First-principles data

According to HSE06-D3(BJ)//r²SCAN+rVV10, the etch step *HfF2 + HF(g) → *HfF2-F + H (on 1 O), where F is shared with Hf (HF splitting its H-F bond; once the site has reacted with 2 HF) on bare monoclinic HfO2(001) (1.06 nm² cell) (remark: not checked against measurements; other bonds change too; the surface is metastable, as it has a lower form) has an energy change for the same dissociation on going from isolated reactants to the most stable product identified (whose bonding need not match the equation) of -1.47 eV.
At the rev-vdW-DF2//r²SCAN+rVV10 level, the etch step CCl4(g) → CCl3 (on 2 Re) + Cl (on 3 Re), where the CCl3 is held only through its Cl, with no bond from its C to the surface (CCl4 breaking its C-Cl bond) on clean Re(0001) (1.05 nm² supercell) (remark: not checked against measurements) shows an energy change for the same dissociation on going from isolated reactants to the most stable product identified (whose bonding need not match the equation) of -3.43 eV.